## protonolysis reaction Nb(CH$_3$)$_3$Cl$_2$(g) + HI(g) → Nb(CH$_3$)$_3$ClI(g) + HCl(g)
PBE0-D3(BJ)//ωB97X-D3(BJ) results
remark: the same calculation in ωB97M-V missed its lab check on activation energies
ΔH‡(298 K) relative to separated reactants on the singlet surface: 40.4 kJ mol⁻¹

## gas-phase ligand-exchange reaction WCl$_6$ + GeH$_4$ → WHCl$_5$ + GeH$_3$Cl
PW6B95-D3(BJ)//ωB97X-D3(BJ) results
remark: not checked against measurements; part of the path wasn't followed, so the barrier may be higher
ΔH‡(298 K) relative to separated reactants on the singlet surface: 94.6 kJ mol⁻¹

## protonolysis reaction GaH(CH$_3$)$_2$(g) + H$_2$(g) → GaH$_2$(CH$_3$)(g) + CH$_4$(g)
PBE0-D3(BJ)//ωB97X-D3(BJ) results
remark: the same calculation in ωB97M-V missed its lab check on activation energies
ΔH‡(298 K) relative to separated reactants on the singlet surface: 117.3 kJ mol⁻¹

## protonolysis reaction MoBr$_4$(g) + HCl(g) → MoBr$_3$Cl(g) + HBr(g)
CCSD(T)//ωB97X-D3(BJ) results
remark: the same calculation in ωB97M-V missed its lab check on activation energies; part of the path wasn't followed, so the barrier may be higher; its basis overbinds saddles with such heavy atoms, so the barrier is probably too low
transition-state enthalpy relative to the separated reactants at 298 K for the triplet pathway: 56.8 kJ mol⁻¹

## protonolysis reaction Ta(CH$_3$O)$_4$(NH$_2$)(g) + NH$_3$(g) → Ta(CH$_3$O)$_3$(NH$_2$)$_2$(g) + CH$_3$OH(g)
PBE0-D3(BJ)//ωB97X-D3(BJ) results
remark: the same calculation in ωB97M-V missed its lab check on activation energies; the saddle lies below the separated products
ΔH‡(298 K) relative to separated reactants on the singlet surface: 11.8 kJ mol⁻¹

## abstraction Ta(CH$_3$)$_3$Cl$_2$(g) + O(g) → Ta(CH$_2$)(CH$_3$)$_2$Cl$_2$(g) + OH(g)
PBE0-D3(BJ)//ωB97X-D3(BJ) results
remark: the same calculation in ωB97M-V missed its lab check on activation energies; the saddle lies below the separated products
transition-state enthalpy relative to the separated reactants at 298 K for the triplet pathway: -134.5 kJ mol⁻¹

## addition OsO$_4$(g) + HBr(g) → OsO$_3$(OH)Br(g)
PW6B95-D3(BJ)//ωB97X-D3(BJ) results
remark: not checked against measurements
ΔH‡(298 K) relative to separated reactants on the singlet surface: 79.3 kJ mol⁻¹

## gas-phase oxidative addition of CH$_3$CH$_2$I to Co(CH$_2$CHCH$_2$)(CO)$_2$ to form Co(CH$_2$CHCH$_2$)(C$_2$H$_5$)I(CO)$_2$
ωB97M-V//ωB97X-D3(BJ) results
remark: this method missed its lab check on activation energies; backside and radical paths weren't searched
ΔH‡(298 K) relative to separated reactants on the singlet surface: 119.6 kJ mol⁻¹

## bimolecular gas-phase insertion step SiF$_2$ + Pt(CH$_3$)$_2$(CO)$_2$ → Pt(SiF$_2$CH$_3$)(CH$_3$)(CO)$_2$
PBE0-D3(BJ)//ωB97X-D3(BJ) results
remark: the same calculation in ωB97M-V missed its lab check on activation energies
ΔH‡(298 K) relative to separated reactants on the singlet surface: -13.4 kJ mol⁻¹

## the gas-phase reaction HfCp2Cl2 + cyclo[OSiH2OSiH2] → Hf(OSiH2OSiH2(cyclo[CHCHCHCHCH]))CpCl2, second reactant: a molecular model of a siloxane ring of two Si; surface modeled: silica
PW6B95-D3(BJ)//ωB97X-D3(BJ) results
remark: not checked against measurements
ΔH‡(298 K) relative to separated reactants on the singlet surface: 57.1 kJ mol⁻¹

## gas-phase ligand-exchange reaction WH$_3$F$_3$ + SiH$_4$ → WH$_4$F$_2$ + SiH$_3$F
PBE0-D3(BJ)//ωB97X-D3(BJ) results
remark: not checked against measurements
ΔH‡(298 K) relative to separated reactants on the singlet surface: 35.6 kJ mol⁻¹

## the gas-phase protolysis RuH2(PF3)4 + HCl → RuHCl(PF3)4 + H2
r2SCAN-D4//ωB97X-D3(BJ) (ωB97X-V for some structures) results
remark: the same calculation in ωB97M-V missed its lab check on activation energies
ΔH‡(298 K) relative to separated reactants on the singlet surface: 152.4 kJ mol⁻¹

## gas-phase ligand-exchange reaction HfH$_2$F$_2$ + SiH$_4$ → HfH$_3$F + SiH$_3$F
ωB97M-V//ωB97X-D3(BJ) results
remark: not checked against measurements; the saddle lies below the separated products
ΔH‡(298 K) relative to separated reactants on the singlet surface: 99.8 kJ mol⁻¹

## gas-phase protonolysis VOCl$_3$ + CH$_3$CH(CH$_3$)OH → VO(CH$_3$CH(CH$_3$)O)Cl$_2$ + HCl
PBE0-D3(BJ)//ωB97X-D3(BJ) results
remark: the same calculation in ωB97M-V missed its lab check on activation energies
ΔH‡(298 K) relative to separated reactants on the singlet surface: 21.7 kJ mol⁻¹

## the gas-phase ligand exchange MoOCl3 + SiH2Cl2 → MoH(O)Cl2 + SiHCl3
PBE0-D3(BJ)//ωB97X-D3(BJ) results
remark: not checked against measurements
activation enthalpy ΔH‡ at 298 K for the doublet pathway from isolated reactants: 34.5 kJ mol⁻¹

## gas-phase reaction MoCp2 + Si(OH)(CH3)(OSiH3)2 → MoH(OSi(CH3)(OSiH3)2)Cp2, second reactant: a molecular model of a silanol beside a methyl; surface modeled: a low-k organosilicate
r2SCAN-D4//ωB97X-D3(BJ) results
remark: not checked against measurements
transition-state enthalpy relative to the separated reactants at 298 K for the triplet pathway: 56.9 kJ mol⁻¹

## gas-phase protonolysis Sn(N(CH$_3$)$_2$)4 + N$_2$H$_4$ → Sn(N(CH$_3$)$_2$)3(NH$_2$NH) + HN(CH$_3$)$_2$
ωB97M-V//ωB97X-D3(BJ) results
remark: this method missed its lab check on activation energies
ΔH‡(298 K) relative to separated reactants on the singlet surface: 31.0 kJ mol⁻¹

## the gas-phase protolysis W(CH3)5(NH2) + NH3 → W(CH3)4(NH2)2 + CH4
PW6B95-D3(BJ)//ωB97X-D3(BJ) results
remark: the same calculation in ωB97M-V missed its lab check on activation energies
ΔH‡(298 K) relative to separated reactants on the singlet surface: 54.6 kJ mol⁻¹

## the gas-phase protolysis Ti(N(CH3)2)3Cp + N2H4 → Ti(N(CH3)2)2(NH2NH)Cp + HN(CH3)2
r2SCAN-D4//ωB97X-D3(BJ) results
remark: the same calculation in ωB97M-V missed its lab check on activation energies
ΔH‡(298 K) relative to separated reactants on the singlet surface: 52.9 kJ mol⁻¹

## gas-phase reaction MoCp2 + Si(OH)2(OSiH3)2 → MoH(OSi(OH)(OSiH3)2)Cp2, second reactant: a molecular model of a geminal silanol; surface modeled: silica
ωB97M-V//ωB97X-D3(BJ) results
remark: not checked against measurements
ΔH‡(298 K) relative to separated reactants on the singlet surface: 27.0 kJ mol⁻¹

## RuF5 + HN(CH3)2 → Ru(N(CH3)2)F4 + HF (protonolysis, gas phase)
r2SCAN-D4//ωB97X-D3(BJ) results
remark: the same calculation in ωB97M-V missed its lab check on activation energies
quartet-path enthalpy barrier at 298 K measured from the separated reactants: -115.2 kJ mol⁻¹

## gas-phase reaction MoH2Cp2 + Si(OCH3)(OSiH3)3 → MoH2(CH3O)Cp + Si(OSiH3)3(cyclo[CHCHCHCHCH]), second reactant: a molecular model of a methoxy group; surface modeled: silica
r2SCAN-D4//ωB97X-D3(BJ) results
remark: not checked against measurements; the saddle lies below the separated products
ΔH‡(298 K) relative to separated reactants on the singlet surface: 188.7 kJ mol⁻¹

## vapor-phase exchange reaction of SiH(CH$_3$)$_2$(N(CH$_3$)$_2$) with Al(CH$_3$)$_3$ producing Si(CH$_3$)$_3$(N(CH$_3$)$_2$) and AlH(CH$_3$)$_2$
PBE0-D3(BJ)//ωB97X-D3(BJ) results
remark: not checked against measurements
ΔH‡(298 K) relative to separated reactants on the singlet surface: 56.1 kJ mol⁻¹

## protonolysis reaction AlH(CH$_3$)$_2$(g) + HBr(g) → AlH(CH$_3$)Br(g) + CH$_4$(g)
PBE0-D3(BJ)//ωB97X-D3(BJ) results
remark: the same calculation in ωB97M-V missed its lab check on activation energies
ΔH‡(298 K) relative to separated reactants on the singlet surface: -15.7 kJ mol⁻¹